First-principles data

When an O atom (bonded to 1 In and 2 Ga; to 3 Ga without the defect; 2.56 Å from the defect) at interstitial H (charge -1; as H on metal; nearest metals Ga at 1.5 Å, Zn at 2.3 Å, Ga at 2.5 Å, Ga at 2.9 Å and Zn at 3.0 Å) in amorphous InGaZnO₄ (a-InGaZnO₄) is calculated with LAK on r2SCAN geometries (remark: such values missed their lab check; a learned potential made the glass; the structure isn't a minimum in HSE06; usually not the lowest form at this charge), the oxygen-17 quadrupolar coupling C_Q is 5.16 MHz.